First-principles data

compound, symmetry, theory, result
Sr5GeAs2, Pnma, r²SCAN, enthalpy of formation -1.1 eV/atom
ZrWC2, P4/mmm, r²SCAN, magnetic moment 0.0 μ_B/atom